First-principles data

orthorhombic LaMg$_2$GeN [Cmcm, no. 63]
functional: DFT (r2SCAN)
states at the Fermi level per eV per atom of its element (La 5d): 0.19
states at the Fermi level per eV per atom of its element (La 4f): 0.019
states at the Fermi level per eV per atom of its element (Ge 4s): 0.003
states at the Fermi level per eV per atom of its element (Ge 4p): 0.19
states at the Fermi level per eV per atom of its element (N 2p): 0.009

V12Al3As [Pmmm]
functional: DFT (r2SCAN)
states at the Fermi level per eV per atom of its element (V 3d): 1.37
states at the Fermi level per eV per atom of its element (Al 3p): 0.34
states at the Fermi level per eV per atom of its element (As 4s): 0.017
states at the Fermi level per eV per atom of its element (As 4p): 0.12

trigonal HfZrBiSb [P$\bar{3}$m1, no. 164]
functional: r2SCAN+rVV10
states at the Fermi level per eV per atom of its element (Hf 5d): 0.64
states at the Fermi level per eV per atom of its element (Zr 4d): 0.63
states at the Fermi level per eV per atom of its element (Bi 6s): 0.004
states at the Fermi level per eV per atom of its element (Bi 6p): 0.043
states at the Fermi level per eV per atom of its element (Sb 5s): 0.001
states at the Fermi level per eV per atom of its element (Sb 5p): 0.030

orthorhombic CaZn$_5$Al$_2$ [Immm, no. 71]
functional: DFT (r2SCAN)
states at the Fermi level per eV per atom of its element (Ca 3d): 0.30
states at the Fermi level per eV per atom of its element (Zn 3d): 0.008
states at the Fermi level per eV per atom of its element (Al 3p): 0.37

tetragonal NbNi$_9$Sb$_2$ [P4/mmm, no. 123]
functional: DFT (r2SCAN)
states at the Fermi level per eV per atom of its element (Nb 4d): 0.35
states at the Fermi level per eV per atom of its element (Ni 3d): 0.47
states at the Fermi level per eV per atom of its element (Sb 5s): 0.014
states at the Fermi level per eV per atom of its element (Sb 5p): 0.39

1T-CrTe2 [P-3m1]
functional: r2SCAN+rVV10
states at the Fermi level per eV per atom of its element (Cr 3d): 0.32
states at the Fermi level per eV per atom of its element (Te 5s): 0.012
states at the Fermi level per eV per atom of its element (Te 5p): 0.45

AuSn2Sr2Zn [P-6m2]
functional: DFT (r2SCAN)
states at the Fermi level per eV per atom of its element (Sr 4d): 0.40
states at the Fermi level per eV per atom of its element (Au 5d): 0.19
states at the Fermi level per eV per atom of its element (Zn 3d): 0.010
states at the Fermi level per eV per atom of its element (Sn 5s): 0.013
states at the Fermi level per eV per atom of its element (Sn 5p): 0.90

tetragonal CaMnCuC [P4/nmm, no. 129]
functional: DFT (r2SCAN)
states at the Fermi level per eV per atom of its element (Ca 3d): 0.28
states at the Fermi level per eV per atom of its element (Mn 3d): 0.57
states at the Fermi level per eV per atom of its element (Cu 3d): 0.045
states at the Fermi level per eV per atom of its element (C 2p): 0.16

monoclinic Ca$_2$NiIn$_2$ [C2/m, no. 12]
functional: DFT (r2SCAN)
states at the Fermi level per eV per atom of its element (Ca 3d): 0.39
states at the Fermi level per eV per atom of its element (Ni 3d): 0.50
states at the Fermi level per eV per atom of its element (In 5s): 0.046
states at the Fermi level per eV per atom of its element (In 5p): 0.67

Ca2IrCu [P4/mmm]
functional: DFT (r2SCAN)
states at the Fermi level per eV per atom of its element (Ca 3d): 0.19
states at the Fermi level per eV per atom of its element (Ir 5d): 0.23
states at the Fermi level per eV per atom of its element (Cu 3d): 0.024

tetragonal ScZr$_3$Rh$_{12}$ [P4/mmm, no. 123]
functional: DFT (r2SCAN)
states at the Fermi level per eV per atom of its element (Sc 3d): 0.53
states at the Fermi level per eV per atom of its element (Zr 4d): 0.60
states at the Fermi level per eV per atom of its element (Rh 4d): 0.74

monoclinic Co$_4$CuGa$_{11}$ [P2/m, no. 10]
functional: DFT (r2SCAN)
states at the Fermi level per eV per atom of its element (Co 3d): 0.65
states at the Fermi level per eV per atom of its element (Cu 3d): 0.052
states at the Fermi level per eV per atom of its element (Ga 4s): 0.020
states at the Fermi level per eV per atom of its element (Ga 4p): 0.15

trigonal CaLaCu$_2$Si$_2$ [P$\bar{3}$m1, no. 164]
functional: DFT (r2SCAN)
states at the Fermi level per eV per atom of its element (Ca 3d): 0.18
states at the Fermi level per eV per atom of its element (La 5d): 0.31
states at the Fermi level per eV per atom of its element (La 4f): 0.062
states at the Fermi level per eV per atom of its element (Cu 3d): 0.12
states at the Fermi level per eV per atom of its element (Si 3p): 0.53

AcCs4O12Pa3 [Im-3m]
functional: DFT (r2SCAN)
states at the Fermi level per eV per atom of its element (Ac 6d): 0.079
states at the Fermi level per eV per atom of its element (Ac 5f): 0.068
states at the Fermi level per eV per atom of its element (Pa 6d): 0.021
states at the Fermi level per eV per atom of its element (Pa 5f): 0.17
states at the Fermi level per eV per atom of its element (O 2p): 0.61

monoclinic Sc$_2$W$_3$Si$_4$ [P2$_1$/c, no. 14]
functional: DFT (r2SCAN)
states at the Fermi level per eV per atom of its element (Sc 3d): 0.29
states at the Fermi level per eV per atom of its element (W 5d): 0.52
states at the Fermi level per eV per atom of its element (Si 3p): 0.069

rhombohedral VMn$_{11}$Ga$_2$Al$_2$ [R$\bar{3}$m, no. 166]
functional: DFT (r2SCAN)
states at the Fermi level per eV per atom of its element (V 3d): 0.48
states at the Fermi level per eV per atom of its element (Mn 3d): 0.61
states at the Fermi level per eV per atom of its element (Ga 4s): 0.033
states at the Fermi level per eV per atom of its element (Ga 4p): 0.30
states at the Fermi level per eV per atom of its element (Al 3p): 0.32

orthorhombic Ti$_2$CrGe$_6$ [C222, no. 21]
functional: DFT (r2SCAN)
states at the Fermi level per eV per atom of its element (Ti 3d): 0.61
states at the Fermi level per eV per atom of its element (Cr 3d): 0.63
states at the Fermi level per eV per atom of its element (Ge 4s): 0.025
states at the Fermi level per eV per atom of its element (Ge 4p): 0.12

orthorhombic FeI$_2$F$_2$ [Cmmm, no. 65]
functional: r2SCAN+U+rVV10
states at the Fermi level per eV per atom of its element (Fe 3d): 0.019
states at the Fermi level per eV per atom of its element (I 5p): 0.25
states at the Fermi level per eV per atom of its element (F 2p): 0.006

Sr4NTe2 [I4/mmm]
functional: r2SCAN+rVV10
states at the Fermi level per eV per atom of its element (Sr 4d): 0.55
states at the Fermi level per eV per atom of its element (N 2p): 0.055
states at the Fermi level per eV per atom of its element (Te 5s): 0.031
states at the Fermi level per eV per atom of its element (Te 5p): 0.048

orthorhombic Cu$_3$CrTe$_2$S$_2$ [Cmm2, no. 35]
functional: DFT (r2SCAN)
states at the Fermi level per eV per atom of its element (Cu 3d): 0.14
states at the Fermi level per eV per atom of its element (Cr 3d): 0.71
states at the Fermi level per eV per atom of its element (Te 5s): 0.004
states at the Fermi level per eV per atom of its element (Te 5p): 0.31
states at the Fermi level per eV per atom of its element (S 3p): 0.15

ScCu3 [Pmmn]
functional: DFT (r2SCAN)
states at the Fermi level per eV per atom of its element (Sc 3d): 0.73
states at the Fermi level per eV per atom of its element (Cu 3d): 0.084

fluorite-type holmium dihydride
functional: DFT (r2SCAN)
states at the Fermi level per eV per atom of its element (Ho 5d): 0.56
states at the Fermi level per eV per atom of its element (H 1s): 0.005

hexagonal FrNbTe$_3$ [P6$_3$mc, no. 186]
functional: r2SCAN+rVV10
states at the Fermi level per eV per atom of its element (Nb 4d): 0.15
states at the Fermi level per eV per atom of its element (Te 5s): 0.002
states at the Fermi level per eV per atom of its element (Te 5p): 0.34

Nb3Mo [Fm-3m]
functional: DFT (r2SCAN)
states at the Fermi level per eV per atom of its element (Nb 4d): 0.97
states at the Fermi level per eV per atom of its element (Mo 4d): 0.78

monoclinic Fe$_6$NiGe [C2/m, no. 12]
functional: DFT (r2SCAN)
states at the Fermi level per eV per atom of its element (Fe 3d): 0.69
states at the Fermi level per eV per atom of its element (Ni 3d): 0.80
states at the Fermi level per eV per atom of its element (Ge 4s): 0.049
states at the Fermi level per eV per atom of its element (Ge 4p): 0.28

monoclinic Ag$_2$Zn$_3$Al [C2/c, no. 15]
functional: DFT (r2SCAN)
states at the Fermi level per eV per atom of its element (Ag 4d): 0.043
states at the Fermi level per eV per atom of its element (Zn 3d): 0.007
states at the Fermi level per eV per atom of its element (Al 3p): 0.35

ScTiMo2C3 [Cm]
functional: DFT (r2SCAN)
states at the Fermi level per eV per atom of its element (Sc 3d): 0.28
states at the Fermi level per eV per atom of its element (Ti 3d): 0.58
states at the Fermi level per eV per atom of its element (Mo 4d): 0.59
states at the Fermi level per eV per atom of its element (C 2p): 0.12

tetragonal Mg$_5$ZnIn [P4/mmm, no. 123]
functional: DFT (r2SCAN)
states at the Fermi level per eV per atom of its element (Zn 3d): 0.004
states at the Fermi level per eV per atom of its element (In 5s): 0.073
states at the Fermi level per eV per atom of its element (In 5p): 0.54

orthorhombic Sr$_4$CuGa$_3$ [Pmm2, no. 25]
functional: DFT (r2SCAN)
states at the Fermi level per eV per atom of its element (Sr 4d): 0.60
states at the Fermi level per eV per atom of its element (Cu 3d): 0.11
states at the Fermi level per eV per atom of its element (Ga 4s): 0.020
states at the Fermi level per eV per atom of its element (Ga 4p): 0.92

tetragonal Zr$_5$ZnSb$_2$ [I4/mcm, no. 140]
functional: DFT (r2SCAN)
states at the Fermi level per eV per atom of its element (Zr 4d): 0.83
states at the Fermi level per eV per atom of its element (Zn 3d): 0.022
states at the Fermi level per eV per atom of its element (Sb 5s): 0.008
states at the Fermi level per eV per atom of its element (Sb 5p): 0.071

tetragonal V$_5$Ru$_2$Ir [I4/mmm, no. 139]
functional: DFT (r2SCAN)
states at the Fermi level per eV per atom of its element (V 3d): 1.05
states at the Fermi level per eV per atom of its element (Ru 4d): 0.49
states at the Fermi level per eV per atom of its element (Ir 5d): 0.43

La5Rh2In [I4/mcm]
functional: DFT (r2SCAN)
states at the Fermi level per eV per atom of its element (La 5d): 0.87
states at the Fermi level per eV per atom of its element (La 4f): 0.092
states at the Fermi level per eV per atom of its element (Rh 4d): 0.23
states at the Fermi level per eV per atom of its element (In 5s): 0.024
states at the Fermi level per eV per atom of its element (In 5p): 0.65